Compound, Symmetry, Case, Method, Remark, Result, expt.
CuS, R-3m, -, r²SCAN+rVV10, -, enthalpy of formation -0.28 eV atom⁻¹, "CuS (covellite, P63/mmc): formation enthalpy = -0.275 eV/atom (298.15 K)"
rhombohedral Bi₂In₃Li₃(10-11) surface, "R-3m, #166", -, r²SCAN, -, work function φ 4.11 eV, -
Na2Ti7V2TcO22, R-3, -, r²SCAN+U, the magnetic order is undecided, largest site-resolved magnetic moment 1.37 μB; J_s 0.00 T, -
orthorhombic FeMoSi, "Cmcm, #63", "double counting: fixed, bands: r2scan, kelvin: 600", r²SCAN+DMFT at 600 K with a fixed double counting, -, "smaller of the magnetic-ion shares of the valence and conduction band edge states in DMFT, taken as 0 when no gap exists or a wide band sets it 0.00 %", -
tetragonal Be₃MgO₄, "I-42m, #121", -, HSE, -, computed minimum direct band gap 7.75 eV; D_calc 3.03 g/cm^3, -
trigonal Ru₃BiO₉, "P3c1, #158", -, r²SCAN+rVV10, -, cell volume per atom 12.2 Å³ per atom, -
triclinic VAs₂O₆, "P1, #1", -, r²SCAN+U, -, enthalpy of formation -1.62 eV atom⁻¹, -
CoRu3Ga4, P4/mmm, -, r²SCAN, -, D_calc 10.17 g/cm^3; energy relative to the most stable decomposition products 43 meV/atom; cohesive energy per atom 4.66 eV atom⁻¹; density of states at the Fermi energy 0.75 per eV per atom, -
hexagonal Mg₃La₂Ge₃, "P-6m2, #187", no spin, r²SCAN, -, D_calc 4.59 g/cm^3; cohesive energy per atom 3.69 eV atom⁻¹; density of states at the Fermi energy 0.058 per eV per atom, -
Co6Rh4Pd9Sn, P4/mmm, "double counting: fixed, bands: r2scan, kelvin: 600", "r²SCAN+DMFT at 600 K with a fixed double counting, paramagnetic", -, "E_g (DMFT, paramagnetic) 0.0 eV; maximum single-axis long-lived local moment of the paramagnetic phase from DMFT 1.14 μB; largest DMFT instantaneous on-site magnetic moment (z component) 1.71 μB", -
monoclinic RuMnMg₂N₄, "C2/m, #12", -, r²SCAN, -, D_calc 5.76 g/cm^3; energy relative to the most stable decomposition products 51 meV/atom; cohesive energy per atom 4.58 eV atom⁻¹; density of states at the Fermi energy 0.13 per eV per atom, -
tetragonal GeMoO₄, "I4₁md, #109", -, r²SCAN+U, -, largest site-resolved magnetic moment 1.13 μB; J_s 0.37 T; energy gain of the FM state over the most stable alternative spin configuration 11 meV per magnetic atom, -
rhombohedral NbRh₂NaO₆, "R-3, #148", no spin, r²SCAN, -, computed E_gap 0.89 eV, -
monoclinic RuBiO₄, "C2/c, #15", element: O, "r²SCAN, initial state alone", -, mean initial-state E_B(O 1s) 528.38 eV; maximum O 1s BE difference between sites (initial-state estimate) 0.11 eV, -
ScTiN2, P4/mmm, "double counting: fixed, bands: r2scan, kelvin: 600", "r²SCAN+DMFT at 600 K with a fixed double counting, paramagnetic", -, "E_g (DMFT, paramagnetic) 0.0 eV; DMFT mass enhancement 1.17; DMFT Sommerfeld coefficient C_el/T per formula unit 3.0 mJ/(mol K²); maximum single-axis long-lived local moment of the paramagnetic phase from DMFT 0.09 μB; largest DMFT instantaneous on-site magnetic moment (z component) 1.42 μB", -
cubic Re₂Hf₂SrBa₃O₁₂(1 1 0) surface, "Pn-3m, #224", -, r²SCAN, may be polar, specific surface energy 1.79 J m-2, -
Sr5V6O18, C2/m, -, r²SCAN, -, rigidity modulus 115 GPa; Young's modulus (Y) 284 GPa, -
Mn8Cu3Ga5, P4/mmm, -, r²SCAN, -, enthalpy of formation -0.17 eV atom⁻¹, -
orthorhombic Ge₅Si₃O₁₆, "Cmmm, #65", -, r²SCAN, -, D_calc 5.58 g/cm^3; energy relative to the most stable decomposition products 70 meV/atom; cohesive energy per atom 5.48 eV atom⁻¹, -
NiAl2O5, P-1, -, r²SCAN+U, -, D_calc 4.50 g/cm^3; energy relative to the most stable decomposition products 91 meV/atom, -
tetragonal BiSrNaO₄, "P4₁22, #91", -, HSE, -, computed E_gap 2.91 eV, -
Ba4Sc3O10, I4/mmm, -, r²SCAN, the magnetic order is undecided, magnetic moment per atom 0.18 Bohr magnetons per atom, -
Hf5Nb3, Pmmn, -, r²SCAN, -, cell volume per atom 20.7 Å³ per atom, -
tetragonal Ti₂NiLaCa₃N₆, "I4mm, #107", -, r²SCAN, -, D_calc 4.34 g/cm^3; energy relative to the most stable decomposition products 33 meV/atom; cohesive energy per atom 5.46 eV atom⁻¹; density of states at the Fermi energy 0.12 per eV per atom, -
LaAl3Te6, P2/c, -, r²SCAN+rVV10, -, computed E_gap 1.48 eV, -
Sr3MgGeP4, P-42m, -, r²SCAN, -, enthalpy of formation -0.76 eV atom⁻¹, -
orthorhombic NiMnZr(0 1 1) surface, "Amm2, #38", -, r²SCAN, -, specific surface energy 2.03 J m-2, -
hexagonal PtRh₂La₃, "P6₃/mcm, #193", -, r²SCAN, -, magnetic moment per atom 0.00 Bohr magnetons per atom, -
tetragonal Ga₂TiSc₂Li₂H₄, "I4/mmm, #139", -, r²SCAN, -, computed E_gap 0.00 eV, -
LaYMgO4, P4122, -, r²SCAN, -, magnetic moment per atom 0.00 Bohr magnetons per atom, -
orthorhombic Sc₄B₃Bi, "Pcca, #54", -, r²SCAN, the magnetic order is undecided, magnetic moment per atom 0.07 Bohr magnetons per atom, -
trigonal CrAl₂Te₄, "P-3m1, #164", -, r²SCAN, the magnetic order is undecided, largest site-resolved magnetic moment 3.75 μB; J_s 0.21 T; abs(P(E_F)) 94 %; energy gain of the FM state over the most stable alternative spin configuration 1.1 meV per magnetic atom, -